compound  symmetry  case  functional  remark  result  experiment
ordered SnS$_{1.5}$Te$_{0.5}$  P1, No. 1  -  HISS  -  near-Fermi-level density of states (DOS, window half-width ≈ 0.4 eV) 0.084 states/eV per atom  -
Mo$_{3}$NbSe$_{6}$Te$_{2}$  P3m1, No. 156  P incorporated on the Te sublattice (P$_{\mathrm{Te}}$) (site 1 of 2), 1/8 substitution  optB88-vdW  -  near-Fermi-level density of states (DOS, window half-width ≈ 0.4 eV) 0.384 states/eV per atom  -
TaMoRuCoRh4  Amm2  -  PBEsol  -  volume per atom 13.6 A^3/atom  -
Zn$_{2}$Cu$_{7}$  -  (10$\bar{1}$0) slab, ca. 12 Å thick, outermost copper exchanged for silver  HISS  -  near-Fermi-level density of states (DOS, window half-width ≈ 0.2 eV) 0.219 states/eV per atom  -
Ga$_{2}$Pd$_{2}$GdSi  Cmmm, No. 65  -  PET-OMat-S (machine-learned potential)  -  volume per atom 17.6 A^3/atom  -
Hf$_{2}$NaN$_{3}$  P$\bar{3}$m1, No. 164  Ag incorporated on the Na sublattice (Ag$_{\mathrm{Na}}$), 1/4 substitution  LDA  -  substitutional energy 2.41 eV  -
AgZr$_{2}$Sc$_{2}$(110) surface  I4/mmm, No. 139  d$_{slab}$ = 9.0 Å  r2SCAN  -  calculated VBM–CBM gap 0.00 eV  -
Sr$_{2}$SbBr(101) surface  I4$_{1}$/amd, No. 141  d$_{slab}$ = 11.6 Å  WC  -  electron affinity (EA) 1.88 eV  -
NpLiNa$_{3}$O$_{5}$  Cm, No. 8  -  PBEsol  -  bulk modulus K 61 GPa  -
InTiHfN(10$\bar{1}$0) surface  P$\bar{3}$m1, No. 164  d$_{slab}$ = 8.2 Å  PET-MAD-S 1.6 (machine-learned potential)  -  γ$_{surf}$ 2.35 J m⁻²  -
Sn$_{2}$Ga$_{3}$AgCa$_{3}$  P$\bar{6}$2m, No. 189  -  r2SCAN  -  enthalpy of formation -0.51 eV per atom  -
Ag2Cu3In  P3m1  neutral Cu vacancy (site 3 of 6), 48-atom cell, from the pure elements  SG4  doubtful: it includes the strain energy of another functional's geometry  formation energy 0.94 eV  -
GaRhFeRu(110) surface  F$\bar{4}$3m, No. 216  d$_{slab}$ = 6.3 Å  HSE06  -  near-Fermi-level density of states (DOS, window half-width ≈ 0.2 eV) 0.340 states/eV per atom; spin polarization near the Fermi level -6.19 %; highest spin magnetic moment among all atomic sites 3.621 μ_B  -
Co3PdNi6  P21/m  Ag substituting for Pd, 1 in 4  PBEsol  -  near-Fermi-level density of states (DOS, window half-width ≈ 0.4 eV) 1.190 states/eV per atom; spin polarization near the Fermi level -65.24 %; net magnetic moment of the simulation cell (spin only) 36.68 μ_B; highest spin magnetic moment among all atomic sites 1.790 μ_B  -
Nb$_{5}$Te$_{4}$  I4/m, No. 87  Ga incorporated on the Nb sublattice (Ga$_{\mathrm{Nb}}$) (12-fold site), 1/25 substitution  r2SCAN  doubtful: the cells may differ in a second way, such as a distortion that only some of them made, so their differences needn't come from the stated change  average distance from the dopant site to its 12 nearest neighbors 2.854 Å  -
MnUBa$_{2}$S$_{4}$O$_{2}$  I4/mmm, No. 139  -  HSE06  doubtful  directionally averaged hole effective mass (harmonic mean) 0.872 m_0  -
InZnCa  Pnma, No. 62  Cd incorporated on the In sublattice (Cd$_{\mathrm{In}}$), 1/8 substitution  PBEsol  -  near-Fermi-level density of states (DOS, window half-width ≈ 0.4 eV) 0.431 states/eV per atom  -
In$_{4}$SiGeS$_{10}$  P1, No. 1  -  HSE06  -  calculated VBM–CBM gap 2.83 eV  -
Rh$_{5}$Ti$_{4}$Sc(110) surface  P4/mmm, No. 123  d$_{slab}$ = 8.4 Å  r2SCAN  -  near-Fermi-level density of states (DOS, window half-width ≈ 0.2 eV) 0.655 states/eV per atom  -
Pd$_{9}$VNb$_{2}$  P4/mmm, No. 123  -  r2SCAN  -  spin polarization near the Fermi level 32.92 %; highest spin magnetic moment among all atomic sites 2.364 μ_B  -
TaTi$_{2}$Ge  P4/mmm, No. 123  -  PBEsol  -  elastic constant C$_{13}$ 103.2 GPa; elastic constant C$_{33}$ 265.0 GPa; elastic constant C$_{44}$ 90.77 GPa; Poisson's ratio from the Hill-averaged bulk and shear moduli 0.335  -
GaPdRu$_{2}$Sc$_{4}$(11$\bar{2}$0) surface  R$\bar{3}$m, No. 166  d$_{slab}$ = 9.1 Å  HSE06  doubtful: it includes the strain energy of another functional's geometry  γ$_{surf}$ 1.66 J m⁻²  -
perovskite YTiO3  Pnma  Ge substituting for O (4-fold site), 1 in 24  HSE06  doubtful  calculated largest spacing between adjacent energy levels near the Fermi level 0.779 eV  undoped YTiO3 (perovskite, Pnma): band gap 1.0 eV (Mott insulator)
TiVMoCo  P4mm  (110) surface, 10.6 Å film  MACE-MPA-0 (machine-learned potential)  -  γ$_{surf}$ 2.32 J m⁻²  -